First-principles data

DFT-r2SCAN predicts that Mo2AsP2 in Cm has a mean distance from P to its 4 nearest neighbours of 2.449 Å and a mean distance from As to its 4 nearest neighbours of 2.534 Å.
DFT-HSE06 gives ordered Ga₀.₂₅Al₀.₇₅P₀.₅Sb₀.₅ in Cm, #8 a mean distance from P to its 4 nearest neighbours of 2.443 Å.
DFT-r2SCAN predicts that In₂Mg₄AsPN₈ in Pm, #6 has a mean distance from P to its 4 nearest neighbours of 1.666 Å and a mean distance from As to its 4 nearest neighbours of 1.803 Å.
DFT-r2SCAN gives AgGe₂AsP₂ in Cc, #9 a mean distance from P to its 4 nearest neighbours of 2.398 Å and a mean distance from As to its 4 nearest neighbours of 2.471 Å.
DFT-HSE06 gives Li₆AsPS₂Se₆ in Cm, #8 a mean distance from P to its 4 nearest neighbours of 2.167 Å and a mean distance from As to its 4 nearest neighbours of 2.283 Å.
DFT-r2SCAN predicts that Al6N4AsP in Cm has a mean distance from P to its 4 nearest neighbours of 2.352 Å and a mean distance from As to its 4 nearest neighbours of 2.419 Å.
DFT-HSE06 predicts that Al₄CdSbP₃Se in Pm, #6 has a mean distance from P to its 4 nearest neighbours of 2.412 Å.
DFT-HSE06 predicts that Al₂Ga₂B₂As₅P in C2, #5 has a mean distance from P to its 4 nearest neighbours of 2.219 Å and a mean distance from As to its 4 nearest neighbours of 2.342 Å.
DFT-PBEsol gives In10N2AsP3Sb4 in Pm a mean distance from P to its 4 nearest neighbours of 2.559 Å and a mean distance from As to its 4 nearest neighbours of 2.619 Å.
DFT-r2SCAN predicts that Cd2Sn2AsP3 in Fmm2 has a mean distance from P to its 4 nearest neighbours of 2.552 Å.
DFT-r2SCAN gives Cd2Si2As3P in C2 a mean distance from P to its 4 nearest neighbours of 2.421 Å and a mean distance from As to its 4 nearest neighbours of 2.504 Å.
DFT-r2SCAN predicts that ordered ZnSnAs₀.₂₅P₁.₂₅Sb₀.₅ in P1, #1 has a mean distance from P to its 4 nearest neighbours of 2.469 Å.
DFT-r2SCAN gives ordered InAs₀.₂P₀.₆Sb₀.₂ in P1, #1 a mean distance from P to its 4 nearest neighbours of 2.572 Å.
DFT-r2SCAN predicts that CuLaMgAsP in Cm, #8 has a mean distance from P to its 4 nearest neighbours of 2.532 Å and a mean distance from As to its 4 nearest neighbours of 2.595 Å.
DFT-r2SCAN predicts that SrPt4P6 in C2/c has a mean distance from P to its 4 nearest neighbours of 2.354 Å.
DFT-r2SCAN predicts that ordered In₀.₇₅Ga₀.₂₅As₀.₅Sb₀.₁₂₅P₀.₃₇₅ in Fmm2, #42 has a mean distance from P to its 4 nearest neighbours of 2.543 Å.